DFT (PBE) gives a neutral K vacancy (site 1 of 2) in Rb3K3Au2O2 (P-4m2) (30-atom cell) (remark: doubtful: the moment doesn't fit the electron count, so bands are partly filled on this k-mesh) a net spin magnetization integrated over the cell of 0.544 Bohr magnetons and a maximum local spin moment of 0.172 Bohr magnetons.
DFT (PBE) predicts that O-site N (site 1 of 4) in Hf1 O8 Ti3 (P2/m) (12.5% N doping) has a net spin magnetization integrated over the cell of 1 Bohr magnetons and a maximum local spin moment of 0.852 Bohr magnetons.
DFT (PBE) predicts that O-site P (next to 2 Mg and 4 Zn) in Mg1 O4 Zn3 (Pm3̄m) (1 of 16 replaced) (remark: doubtful: the moment doesn't fit the electron count, so bands are partly filled on this k-mesh) has a net spin magnetization integrated over the cell of 0.849 Bohr magnetons and a maximum local spin moment of 0.270 Bohr magnetons.
DFT (PBE) predicts that Se-site P in a sheet of Se1 Te1 W1 (1 of 12 replaced) has a net spin magnetization integrated over the cell of 1 Bohr magnetons and a maximum local spin moment of 0.141 Bohr magnetons.
PBE+D3 predicts that N-site C (next to 3 Si) in Ge3 N8 Si3 (P6̄) (6.25% C doping) has a net spin magnetization integrated over the cell of 1 Bohr magnetons and a maximum local spin moment of 0.761 Bohr magnetons.
DFT (PBE) predicts that a neutral Ga vacancy in AlGa3AsP3 (R3m) (32-atom cell) (remark: doubtful: the moment doesn't fit the electron count, so bands are partly filled on this k-mesh) has a net spin magnetization integrated over the cell of 1.745 Bohr magnetons and a maximum local spin moment of 0.125 Bohr magnetons.
optB88-vdW gives Mo-site Ta (next to 6 Te) in Mo4 S1 Se3 Te4 (P3m1) (1 of 16 replaced) (remark: doubtful: the moment doesn't fit the electron count, so bands are partly filled on this k-mesh) a net spin magnetization integrated over the cell of 0.846 Bohr magnetons and a maximum local spin moment of 0.185 Bohr magnetons.
PBE+D3(BJ) gives Se-site Cl (site 2 of 4) in Mo1 Se8 W3 (Pmm2) (1 of 16 replaced) (remark: doubtful: the cell's symmetry or starting geometry may have kept it from a lower structure) a net spin magnetization integrated over the cell of 0.208 Bohr magnetons and a maximum local spin moment of 0.038 Bohr magnetons.
PBE+D3 predicts that a neutral missing Br atom in Br1 P1 Zn2 (R3m) (28-site supercell) (remark: doubtful: a missing or small moment may come from starting with too little spin, or none) has a net spin magnetization integrated over the cell of 0.000 Bohr magnetons and a maximum local spin moment of 0.000 Bohr magnetons.
HSE06 hybrid DFT gives a neutral Zn vacancy in MgZnO2 (R-3m) (52-atom cell) (remark: doubtful) a net spin magnetization integrated over the cell of 2 Bohr magnetons.
r2SCAN+D3(BJ) gives Ga-site Pb (site 2 of 4) in Ga4 S1 Se2 Te1 (P3m1) (1 of 16 replaced) (remark: doubtful: the moment doesn't fit the electron count, so bands are partly filled on this k-mesh) a net spin magnetization integrated over the cell of 0.556 Bohr magnetons and a maximum local spin moment of 0.088 Bohr magnetons.
DFT (PBEsol) gives Fe-site Au in hercynite (FeAl₂O₄) (1 of 4 replaced) a net spin magnetization integrated over the cell of 4.02 Bohr magnetons and a maximum local spin moment of 3.316 Bohr magnetons.
WC gives a neutral missing Ni atom in spinel Ni₂GeO₄ (28-site supercell) (remark: doubtful: the moment doesn't fit the electron count, so bands are partly filled on this k-mesh) a net spin magnetization integrated over the cell of 12.58 Bohr magnetons and a maximum local spin moment of 1.501 Bohr magnetons.
r2SCAN+D3(BJ) predicts that Se-site P (site 2 of 3) in Ga2 S1 Se3 Tl2 (P3m1) (16.7% P doping) (remark: doubtful) has a net spin magnetization integrated over the cell of 0.225 Bohr magnetons and a maximum local spin moment of 0.062 Bohr magnetons.
DFT (PBE) predicts that a neutral missing Br atom (next to 1 Sb) in Bi1 Br9 Cs3 Sb1 (P3m1) (28-site supercell) has a net spin magnetization integrated over the cell of 1 Bohr magnetons and a maximum local spin moment of 0.290 Bohr magnetons.
DFT (PBE) gives a neutral Zn-on-P antisite in As1 Mg2 P1 Zn1 (P3m1) (30-site supercell) (remark: doubtful) a net spin magnetization integrated over the cell of 0.018 Bohr magnetons and a maximum local spin moment of 0.001 Bohr magnetons.
DFT-LDA gives Se-site Cl (site 3 of 4) in Se4 Sn1 Ti1 (P3m1) (1 of 16 replaced) (remark: doubtful) a net spin magnetization integrated over the cell of 0.481 Bohr magnetons and a maximum local spin moment of 0.113 Bohr magnetons.
mBJ gives Zr substituting for Y in LiYSe2 (R-3m) (25% Zr) (remark: doubtful) a net spin magnetization integrated over the cell of 0.001 Bohr magnetons and a maximum local spin moment of 0.000 Bohr magnetons.
DFT (PBEsol) predicts that Co-site Pd in Co1 Hf1 Ni1 Si2 (I4̄m2) (1 of 5 replaced) (remark: doubtful) has a net spin magnetization integrated over the cell of 2.185 Bohr magnetons.
DFT (PBE) gives a neutral O interstitial in MnS (I-4m2) (32-atom cell) a net spin magnetization integrated over the cell of 0.002 Bohr magnetons and a maximum local spin moment of 4.007 Bohr magnetons.
DFT (PBEsol) predicts that Mo-site Fe (next to 3 S, 2 Se and 1 Te) in a sheet of Mo2 S2 Se1 Te1 (8.33% Fe doping) has a net spin magnetization integrated over the cell of 2 Bohr magnetons and a maximum local spin moment of 1.150 Bohr magnetons.
DFT (PBEsol) gives Cd substituting for Ga in InGaN2 (I-42d) (1 in 8) (remark: doubtful) a net spin magnetization integrated over the cell of 0.403 Bohr magnetons and a maximum local spin moment of 0.061 Bohr magnetons.
rVV10 gives a neutral Mo-on-Se antisite (site 1 of 7) in Mo2 Se7 Te1 W2 (Cm) (24-site supercell) a net spin magnetization integrated over the cell of 2 Bohr magnetons and a maximum local spin moment of 1.375 Bohr magnetons.
AM05 gives Br substituting for S in O3-type NaCrS2 (R-3m) (1 in 14) a net spin magnetization integrated over the cell of 22 Bohr magnetons and a maximum local spin moment of 3.290 Bohr magnetons.
DFT-LDA gives Li-site Mg (12-fold site) in Ca1 Li4 N2 (I4₁/amd) (6.25% Mg doping) (remark: doubtful) a net spin magnetization integrated over the cell of 0.000 Bohr magnetons and a maximum local spin moment of 0.000 Bohr magnetons.
DFT (PBE) predicts that Pt substituting for Fe (8-fold site) in Fe5Rh4Co (P4/m) (6.67% Pt) has a net spin magnetization integrated over the cell of 60.18 Bohr magnetons and a maximum local spin moment of 3.153 Bohr magnetons.
r2SCAN meta-GGA gives a neutral S vacancy (next to 3 Al and 1 Cd) in Cd2Al3CrS8 (R-3m) (28-atom cell) a net spin magnetization integrated over the cell of 6 Bohr magnetons and a maximum local spin moment of 2.788 Bohr magnetons.
SCAN gives Si-site Ga (site 1 of 5) in C6 Si5 Sn1 (P3m1) (1 of 15 replaced) (remark: doubtful) a net spin magnetization integrated over the cell of 0.252 Bohr magnetons and a maximum local spin moment of 0.032 Bohr magnetons.
DFT (PBEsol) predicts that S-site Sb in a sheet of In2 S1 Se1 (11.1% Sb doping) has a net spin magnetization integrated over the cell of 1 Bohr magnetons and a maximum local spin moment of 0.158 Bohr magnetons.
DFT (PBE) predicts that N substituting for O in HfZrO4 (I41/a) (12.5% N) has a net spin magnetization integrated over the cell of 1 Bohr magnetons and a maximum local spin moment of 0.518 Bohr magnetons.
DFT (PBE) gives Cu substituting for Cd in defect chalcopyrite CdGa2Te4 (I-4) (1 in 5) (remark: doubtful) a net spin magnetization integrated over the cell of 0.329 Bohr magnetons and a maximum local spin moment of 0.052 Bohr magnetons.
DFT (PBEsol) predicts that a neutral In vacancy (site 1 of 3) in In5AlN6 (R3) (24-atom cell) has a net spin magnetization integrated over the cell of 3.001 Bohr magnetons.